Relaxed structures from a DFT study of the reaction O-H* + Sn(NMe2)4 → O-Sn(NMe2)3* + HNMe2 (first ligand exchange) on hydroxylated monoclinic ZrO2(-111), with 4.5 bridging OH per nm²

They can include metastable forms, forms that only their symmetry keeps from distorting, and reference structures, such as a clean host or a free molecule. Many lattices were held, and may come from another functional. Learned potentials proposed many of the starting structures, and made any amorphous part.

A slab (6 C, 29 H, 3 N, 78 O, 1 Sn and 36 Zr atoms), relaxed in r2SCAN+rVV10 with the first 45 atoms held:
153
Lattice="11.9703 0 0 -4.9808 11.1149 0 0 0 30" pbc="T T F"
H 0.136 2.003 6.001
H 6.455 5.707 6.001
H 0.808 9.414 6
H 7.439 2.711 6.131
H 1.79 6.416 6.131
H -3.862 10.115 6.135
O -0.314 2.757 6.399
O 6.005 6.461 6.4
O 0.357 10.167 6.4
O 7.946 3.331 6.665
O 2.297 7.037 6.664
O -3.355 10.739 6.665
O 10.665 0.424 7.316
O 5.014 4.129 7.315
O -0.636 7.834 7.316
O 4.149 0.677 7.63
O 8.146 0.699 7.563
Zr 9.684 2.355 7.648
O -1.501 4.382 7.631
O 2.496 4.404 7.561
Zr 4.033 6.059 7.648
O -3.155 8.109 7.562
O 4.819 8.087 7.63
Zr -1.617 9.764 7.648
Zr 3.741 2.632 8.046
Zr -1.91 6.337 8.046
Zr 4.411 10.042 8.046
Zr 6.226 0.108 8.101
Zr 0.575 3.813 8.1
Zr 6.894 7.518 8.101
O 1.751 2.014 8.175
O 8.07 5.719 8.178
O 2.42 9.424 8.178
Zr 0.501 0.4 8.405
Zr 6.821 4.106 8.405
Zr 1.17 7.811 8.405
O 5.89 2.14 8.743
O 0.24 5.845 8.743
O 6.559 9.55 8.743
O -0.659 2.231 9.026
O 5.661 5.936 9.027
O 0.01 9.641 9.027
O 8.57 3.07 9.241
O 2.919 6.775 9.241
O -2.731 10.48 9.241
O 3.786 2.989 9.996
O -1.846 6.721 9.998
O 4.461 10.421 9.979
O 6.671 0.198 10.309
O 1.036 3.891 10.341
O 7.357 7.592 10.314
O 0.249 0.318 10.541
O 6.564 4.021 10.545
O 0.915 7.724 10.547
Zr 5.554 2.028 10.841
Zr 6.236 9.437 10.84
Zr -0.103 5.749 10.882
O -1.402 4.171 11.029
O 4.922 7.878 11.042
O 4.246 0.458 11.075
Zr -0.283 2.332 11.166
Zr 6.048 6.043 11.163
Zr 0.399 9.744 11.166
Zr 8.617 3.561 11.257
Zr 2.974 7.254 11.251
Zr -2.684 10.938 11.288
O 9.729 1.744 11.39
O 4.078 5.423 11.392
O -1.545 9.138 11.438
Zr 8.425 0.173 11.566
Zr 2.771 3.857 11.598
Zr -2.846 7.56 11.606
O 1.781 1.831 11.928
O 8.115 5.588 11.892
O 2.458 9.289 11.865
O 7.289 1.995 12.11
O 1.657 5.703 12.132
O -4 9.389 12.076
O 4.554 2.902 12.445
O 5.223 10.389 12.399
O -1.076 6.605 12.492
O -0.243 2.776 13.201
O 6.069 6.424 13.18
O 0.451 10.2 13.21
O 8.963 3.638 13.386
O 3.33 7.37 13.39
O -2.375 10.996 13.547
O 8.088 0.046 13.673
O 2.417 3.738 13.696
O -3.141 7.475 13.717
Zr 7.819 5.486 14.022
Zr 2.207 9.177 14.006
Zr 1.491 1.747 14.056
Zr 7.791 2.092 14.319
Zr 2.111 5.785 14.315
O 0.934 7.591 14.334
Zr 4.594 3.27 14.378
O 6.595 3.882 14.357
O 6.321 8.829 14.434
Zr -3.671 9.408 14.39
Zr 5.219 10.659 14.354
O 0.253 0.146 14.513
Zr -1.045 6.97 14.53
O 9.819 1.526 14.779
Zr -1.363 3.532 14.78
O 4.171 5.2 14.772
Zr 4.96 7.247 14.768
Zr -0.573 11.037 14.796
O 5.851 1.493 14.866
O 0.191 5.19 14.869
O 3.322 1.758 15.089
O -2.332 5.423 15.052
O -1.483 9.057 15.097
O 3.956 9.2 15.163
O 6.763 6.426 15.74
O 1.174 10 15.742
O 0.381 2.62 15.779
O 3.086 6.84 16.022
O 8.673 3.128 16.051
H 7.265 7.184 16.112
H 0.878 3.329 16.205
H 1.726 10.627 16.221
H 8.207 3.884 16.429
H 2.688 7.631 16.401
O -3.797 8.909 16.368
H 1.731 0.511 16.93
N -0.984 7.102 17.027
H 0.872 8.093 17.097
N -1.251 10.909 17.186
H 0.96 6.333 17.34
Sn -2.046 8.929 17.254
H 2.89 1.711 17.51
H 9.26 5.953 17.457
C 2.595 0.661 17.584
H -1.178 5.073 17.569
C 0.38 7.236 17.564
C -1.668 6.037 17.77
H 5.261 1.048 17.934
C 4.823 0.061 18.139
H 0.628 10.423 18.058
H 2.286 0.438 18.613
H 0.381 7.369 18.656
H 7.349 8.542 18.727
H -1.631 6.21 18.854
H 4.452 0.071 19.171
N -2.618 8.899 19.237
C 8.039 8.375 19.558
H 8.049 7.292 19.785
H -0.676 9.037 20.043
C -1.673 8.672 20.306
H 7.633 8.886 20.445
H -1.573 7.606 20.588
H -1.987 9.207 21.216

A slab (6 C, 29 H, 3 N, 78 O, 1 Sn and 36 Zr atoms), relaxed in r2SCAN+rVV10 with the first 45 atoms held:
153
Lattice="11.9703 0 0 -4.9808 11.1149 0 0 0 30" pbc="T T F"
H 0.136 2.003 6.001
H 6.455 5.707 6.001
H 0.808 9.414 6
H 7.439 2.711 6.131
H 1.79 6.416 6.131
H -3.862 10.115 6.135
O -0.314 2.757 6.399
O 6.005 6.461 6.4
O 0.357 10.167 6.4
O 7.946 3.331 6.665
O 2.297 7.037 6.664
O -3.355 10.739 6.665
O 10.665 0.424 7.316
O 5.014 4.129 7.315
O -0.636 7.834 7.316
O 4.149 0.677 7.63
O 8.146 0.699 7.563
Zr 9.684 2.355 7.648
O -1.501 4.382 7.631
O 2.496 4.404 7.561
Zr 4.033 6.059 7.648
O -3.155 8.109 7.562
O 4.819 8.087 7.63
Zr -1.617 9.764 7.648
Zr 3.741 2.632 8.046
Zr -1.91 6.337 8.046
Zr 4.411 10.042 8.046
Zr 6.226 0.108 8.101
Zr 0.575 3.813 8.1
Zr 6.894 7.518 8.101
O 1.751 2.014 8.175
O 8.07 5.719 8.178
O 2.42 9.424 8.178
Zr 0.501 0.4 8.405
Zr 6.821 4.106 8.405
Zr 1.17 7.811 8.405
O 5.89 2.14 8.743
O 0.24 5.845 8.743
O 6.559 9.55 8.743
O -0.659 2.231 9.026
O 5.661 5.936 9.027
O 0.01 9.641 9.027
O 8.57 3.07 9.241
O 2.919 6.775 9.241
O -2.731 10.48 9.241
O 3.786 2.987 9.997
O -1.845 6.719 9.998
O 4.46 10.421 9.978
O 6.67 0.199 10.309
O 1.036 3.891 10.342
O 7.357 7.591 10.313
O 0.249 0.318 10.542
O 6.563 4.02 10.545
O 0.915 7.723 10.548
Zr 5.554 2.029 10.842
Zr 6.235 9.437 10.84
Zr -0.102 5.748 10.883
O -1.401 4.171 11.031
O 4.922 7.877 11.043
O 4.246 0.458 11.076
Zr -0.283 2.332 11.168
Zr 6.048 6.042 11.163
Zr 0.399 9.744 11.167
Zr 8.617 3.561 11.257
Zr 2.974 7.253 11.251
Zr -2.684 10.939 11.288
O 9.729 1.745 11.39
O 4.077 5.422 11.39
O -1.545 9.138 11.438
Zr 8.425 0.174 11.566
Zr 2.77 3.856 11.6
Zr -2.846 7.559 11.604
O 1.78 1.831 11.93
O 8.115 5.587 11.891
O 2.458 9.288 11.863
O 7.289 1.996 12.111
O 1.657 5.702 12.134
O -4 9.39 12.072
O 4.553 2.901 12.447
O 5.223 10.392 12.396
O -1.074 6.606 12.494
O -0.244 2.775 13.203
O 6.068 6.418 13.179
O 0.45 10.197 13.21
O 8.962 3.639 13.388
O 3.33 7.368 13.389
O -2.375 10.995 13.546
O 8.087 0.046 13.672
O 2.416 3.736 13.699
O -3.143 7.472 13.713
Zr 7.818 5.486 14.022
Zr 2.208 9.176 14.004
Zr 1.489 1.746 14.058
Zr 7.79 2.093 14.32
Zr 2.111 5.784 14.316
O 0.934 7.59 14.336
Zr 4.592 3.267 14.381
O 6.593 3.88 14.36
O 6.317 8.828 14.42
Zr -3.673 9.408 14.38
Zr 5.217 10.658 14.352
O 0.251 0.146 14.511
Zr -1.047 6.97 14.529
O 9.817 1.526 14.779
Zr -1.366 3.532 14.784
O 4.17 5.198 14.773
Zr 4.96 7.247 14.767
Zr -0.572 11.033 14.8
O 5.85 1.491 14.865
O 0.191 5.192 14.875
O 3.318 1.754 15.096
O -2.334 5.425 15.058
O -1.484 9.05 15.096
O 3.956 9.2 15.163
O 6.762 6.427 15.736
O 1.181 10.001 15.737
O 0.38 2.619 15.782
O 3.091 6.842 16.022
O 8.676 3.129 16.052
H 7.264 7.183 16.111
H 0.878 3.328 16.206
H 1.733 10.631 16.212
O -3.808 8.911 16.349
H 8.214 3.888 16.43
H 2.696 7.636 16.399
H 1.757 0.52 16.971
N -0.987 7.115 17.057
H 0.863 8.12 17.065
N -1.229 10.895 17.188
H 0.969 6.358 17.285
Sn -2.067 8.918 17.254
H -1.121 5.074 17.549
H 9.293 5.924 17.51
C 0.395 7.255 17.542
C 2.633 0.651 17.613
H 2.934 1.701 17.555
C -1.629 6.019 17.793
H 5.285 0.986 18.011
H 0.648 10.357 18.026
C -0.135 11.104 18.154
H 2.337 0.423 18.646
H 0.442 7.372 18.634
H 7.282 9.265 18.635
H -1.567 6.168 18.879
N -2.731 8.77 19.188
H -0.503 11.047 19.187
C -4.073 9.181 19.533
H -0.838 8.432 20.041
H -4.096 10.153 20.06
H 7.423 8.443 20.201
C -1.857 8.705 20.331
H -1.796 9.663 20.881
H -2.204 7.948 21.055

A slab (6 C, 29 H, 3 N, 78 O, 1 Sn and 36 Zr atoms), relaxed in r2SCAN+rVV10 with the first 45 atoms held:
153
Lattice="11.9703 0 0 -4.9808 11.1149 0 0 0 30" pbc="T T F"
H 0.136 2.003 6.001
H 6.455 5.707 6.001
H 0.808 9.414 6
H 7.439 2.71 6.131
H 1.79 6.416 6.131
H -3.862 10.115 6.135
O -0.314 2.757 6.399
O 6.005 6.461 6.4
O 0.357 10.167 6.4
O 7.946 3.331 6.665
O 2.297 7.037 6.664
O -3.355 10.739 6.665
O 10.665 0.424 7.316
O 5.014 4.129 7.315
O -0.636 7.834 7.316
O 4.15 0.677 7.63
O 8.146 0.699 7.563
Zr 9.684 2.355 7.648
O -1.501 4.382 7.631
O 2.496 4.404 7.561
Zr 4.033 6.059 7.648
O -3.154 8.109 7.562
O 4.819 8.087 7.63
Zr -1.617 9.764 7.648
Zr 3.741 2.632 8.046
Zr -1.91 6.337 8.046
Zr 4.411 10.042 8.046
Zr 6.226 0.108 8.101
Zr 0.575 3.813 8.1
Zr 6.894 7.518 8.101
O 1.75 2.014 8.175
O 8.07 5.719 8.178
O 2.42 9.424 8.178
Zr 0.501 0.4 8.405
Zr 6.821 4.106 8.405
Zr 1.17 7.811 8.405
O 5.89 2.14 8.743
O 0.24 5.845 8.743
O 6.559 9.55 8.743
O -0.659 2.231 9.026
O 5.661 5.936 9.027
O 0.01 9.641 9.027
O 8.57 3.07 9.241
O 2.919 6.775 9.241
O -2.731 10.48 9.24
O 3.788 3.01 9.979
O -1.863 6.69 9.998
O 4.474 10.425 9.997
O 6.684 0.18 10.312
O 1.019 3.904 10.311
O 7.359 7.595 10.34
O 0.245 0.313 10.548
O 6.569 4.024 10.541
O 0.914 7.724 10.545
Zr 5.562 2.025 10.839
Zr -0.093 5.733 10.843
Zr 6.22 9.455 10.883
O 4.251 0.467 11.048
O 4.921 7.877 11.032
O -1.406 4.164 11.081
Zr -0.277 2.335 11.167
Zr 6.042 6.038 11.167
Zr 0.397 9.743 11.162
Zr 8.611 3.528 11.29
Zr 2.971 7.267 11.258
Zr -2.678 10.956 11.253
O 9.75 1.729 11.437
O 4.081 5.45 11.391
O -1.573 9.126 11.387
Zr 8.449 0.15 11.602
Zr 2.773 3.88 11.568
Zr -2.877 7.559 11.601
O 1.786 1.877 11.866
O 8.102 5.535 11.932
O 2.465 9.291 11.892
O 7.295 1.982 12.072
O 1.642 5.702 12.113
O -3.993 9.403 12.135
O 4.559 2.989 12.396
O -1.092 6.608 12.45
O 5.242 10.319 12.486
O -0.226 2.778 13.211
O 6.087 6.484 13.198
O 0.414 10.118 13.179
O 3.319 7.344 13.392
O -2.331 11.065 13.392
O 8.908 3.588 13.549
O 8.154 0.066 13.708
O 2.438 3.748 13.673
O -3.233 7.431 13.701
Zr 1.531 1.758 14.004
Zr 2.163 9.192 14.025
Zr 7.816 5.463 14.064
Zr 2.153 5.797 14.329
Zr -3.546 9.476 14.328
O 0.264 0.173 14.357
O 5.645 1.415 14.419
Zr 7.623 1.996 14.392
Zr 4.543 3.239 14.352
Zr -1.052 6.966 14.386
O 0.95 7.581 14.372
Zr 5.264 10.676 14.519
O 6.574 3.849 14.582
Zr -1.243 3.618 14.802
O 4.172 5.219 14.797
Zr 4.967 7.265 14.773
O -1.479 8.897 14.765
O 6.484 8.881 14.809
Zr -0.696 10.945 14.767
O 0.208 5.19 14.869
O 9.811 1.641 15.097
O -2.323 5.448 15.095
O 3.972 9.148 15.066
O 3.282 1.785 15.162
O 0.51 2.591 15.737
O 1.105 10.133 15.736
O 6.65 6.304 15.794
O -2.552 10.536 16.024
O 3.047 6.84 16.057
H 1.609 10.886 16.115
H 1.061 3.231 16.201
H 6.332 5.508 16.239
H 2.031 0.213 16.403
O 7.496 1.492 16.362
H 2.587 7.601 16.433
H 8.081 4.169 16.978
N 5.348 10.807 17.048
H 0.207 0.701 17.054
N 10.076 3.472 17.193
Sn 9.244 1.489 17.257
H 7.303 10.051 17.276
H 9.231 5.394 17.528
H 5.233 8.767 17.54
H 3.666 9.604 17.506
C 6.731 10.949 17.531
C 8.955 4.34 17.614
C 4.716 9.705 17.786
H -0.014 2.945 18.029
H -0.364 4.689 18.006
C -0.799 3.691 18.155
H 6.779 11.068 18.623
H 6.614 1.75 18.671
H 8.666 4.126 18.653
H 4.779 9.855 18.871
N 8.597 1.333 19.197
H -1.164 3.639 19.189
C 7.25 1.712 19.559
H 10.507 1.035 20.024
H 7.204 2.697 20.06
H 6.815 0.978 20.257
C 9.49 1.302 20.328
H 9.549 2.271 20.858
H 9.164 0.555 21.071

A slab (6 C, 29 H, 3 N, 78 O, 1 Sn and 36 Zr atoms), relaxed in r2SCAN+rVV10 with the first 45 atoms held:
153
Lattice="11.9703 0 0 -4.9808 11.1149 0 0 0 30" pbc="T T F"
H 0.136 2.003 6.001
H 6.455 5.707 6.001
H 0.808 9.414 6
H 7.439 2.711 6.131
H 1.79 6.416 6.131
H -3.862 10.115 6.135
O -0.314 2.757 6.399
O 6.005 6.461 6.4
O 0.357 10.167 6.4
O 7.946 3.331 6.665
O 2.297 7.037 6.664
O -3.355 10.739 6.665
O 10.665 0.424 7.316
O 5.014 4.129 7.315
O -0.636 7.834 7.316
O 4.149 0.677 7.63
O 8.146 0.699 7.563
Zr 9.684 2.355 7.648
O -1.501 4.382 7.631
O 2.496 4.404 7.561
Zr 4.033 6.059 7.648
O -3.155 8.109 7.562
O 4.819 8.087 7.63
Zr -1.617 9.764 7.648
Zr 3.741 2.632 8.046
Zr -1.91 6.337 8.046
Zr 4.411 10.042 8.046
Zr 6.226 0.108 8.101
Zr 0.575 3.813 8.1
Zr 6.894 7.518 8.101
O 1.751 2.014 8.175
O 8.07 5.719 8.178
O 2.42 9.424 8.178
Zr 0.501 0.4 8.405
Zr 6.821 4.106 8.405
Zr 1.17 7.811 8.405
O 5.89 2.14 8.743
O 0.24 5.845 8.743
O 6.559 9.55 8.743
O -0.659 2.231 9.026
O 5.661 5.936 9.027
O 0.01 9.641 9.027
O 8.57 3.07 9.241
O 2.919 6.775 9.241
O -2.731 10.48 9.241
O 3.79 3.002 10.013
O -1.838 6.719 9.984
O 4.463 10.438 9.977
O 6.672 0.219 10.312
O 1.05 3.884 10.347
O 7.344 7.588 10.295
O 0.257 0.33 10.546
O 6.558 4.014 10.544
O 0.911 7.715 10.55
Zr 6.224 9.442 10.837
Zr 5.539 2.041 10.872
Zr -0.075 5.728 10.852
O 4.233 0.462 11.031
O -1.395 4.17 11.017
O 4.914 7.883 11.037
Zr 0.409 9.745 11.14
Zr -0.278 2.334 11.178
Zr 8.62 3.567 11.248
Zr 6.031 6.033 11.158
Zr 2.964 7.278 11.277
Zr -2.681 10.942 11.29
O 9.73 1.755 11.409
O 4.073 5.427 11.415
O -1.54 9.128 11.456
Zr 8.416 0.169 11.569
Zr 2.795 3.843 11.642
Zr -2.88 7.563 11.552
O 8.099 5.584 11.873
O 2.453 9.31 11.859
O 1.797 1.839 11.953
O 7.301 2.014 12.14
O 1.653 5.684 12.139
O -4.015 9.381 12.052
O -1.112 6.57 12.445
O 5.23 10.408 12.397
O 4.569 2.89 12.515
O 0.474 10.327 13.134
O -0.216 2.788 13.212
O 6.063 6.442 13.168
O 9.002 3.692 13.401
O 3.324 7.387 13.399
O -2.426 10.959 13.504
O -3.177 7.457 13.643
O 8.115 0.091 13.685
O 2.438 3.739 13.778
Zr 7.804 5.52 14.021
Zr 1.527 1.728 14.075
Zr 2.156 9.271 14.111
O 0.889 7.603 14.201
Zr 7.879 2.126 14.3
O 6.599 3.882 14.338
Zr 2.089 5.832 14.313
Zr -1.077 6.991 14.378
O 6.323 8.849 14.386
Zr -3.67 9.39 14.36
Zr 5.234 10.677 14.355
Zr 4.578 3.342 14.505
O 0.272 0.149 14.584
Zr 4.945 7.3 14.738
O 9.852 1.568 14.78
Zr -1.323 3.586 14.79
O 4.156 5.274 14.802
Zr -0.604 10.781 14.769
O 0.169 5.235 14.883
O -1.553 8.975 15.005
O 3.402 1.647 15.077
O -2.333 5.501 15.118
O 5.984 1.556 15.178
O 3.99 9.229 15.171
O 1.108 10.023 15.619
O 6.748 6.466 15.695
O 0.43 2.667 15.793
O 2.94 6.89 16.036
O 8.759 3.2 16.064
H 0.897 3.452 16.109
H 7.273 7.23 16.065
O -3.875 8.733 16.324
H 8.394 4.036 16.378
H 2.498 7.653 16.429
H -3.016 8.574 16.729
H 2.294 1.07 17.08
Sn 5.519 1.419 17.128
H 2.657 2.973 17.146
N 4.731 3.362 17.082
H 2.885 10.678 17.052
N -0.915 11.024 17.227
H 3.134 4.682 17.341
H 5.404 5.34 17.299
H 8.942 0.954 17.379
H 6.683 4.134 17.362
C 3.385 3.644 17.598
C 2.727 0.298 17.71
C 5.657 4.344 17.668
H 0.562 9.598 17.724
H -2.913 10.539 17.658
C 8.195 0.273 17.816
H -1.112 9.038 17.865
C -0.44 9.888 18.036
N 7.05 0.99 18.372
H 3.699 10.818 18.62
H 3.322 3.544 18.692
H 2.744 0.645 18.753
H 5.608 4.351 18.765
H 8.126 2.744 18.969
H -0.446 10.121 19.109
C 7.441 1.978 19.363
H 6.563 2.479 19.783
H 7.952 1.467 20.191
